Calculated properties

Q: What does PBEsol give for the Ca2NH (10-10) surface (P-3m1) (d_slab = 9.0 Å)?
A: The vertical distance between the film's topmost and bottommost nuclei is 6.877 Å and the minimum nearest-neighbour distance is 2.264 Å.

Q: What does PBEsol give for a (110) slab of TiCrH (titanium chromium hydride) (Amm2) (d_slab = 5.0 Å) (remark: doubtful)?
A: The vertical distance between the film's topmost and bottommost nuclei is 4.218 Å and the minimum nearest-neighbour distance is 1.733 Å.

Task: estimate the r2SCAN result for the (100) surface of SrHBr (P4/nmm) (10.5 Å film).
Answer: vertical distance between the film's topmost and bottommost nuclei 8.724 Å and minimum nearest-neighbour distance 2.398 Å

Q: What does PBE give for the Na4H3F (110) surface (P4/mmm) (d_slab = 12.0 Å)?
A: The vertical distance between the film's topmost and bottommost nuclei is 9.701 Å and the minimum nearest-neighbour distance is 2.335 Å.

Task: estimate the r2SCAN result for a (0001) slab of GaAs (gallium arsenide) (R-3m) (d_slab = 6.7 Å) (remark: doubtful).
Answer: vertical distance between the film's topmost and bottommost nuclei 5.337 Å and minimum nearest-neighbour distance 2.371 Å

Q: What does PBEsol give for the Hg (11-20) surface (P6_3/mmc) (d_slab = 21.1 Å) (remark: doubtful)?
A: The vertical distance between the film's topmost and bottommost nuclei is 19.38 Å.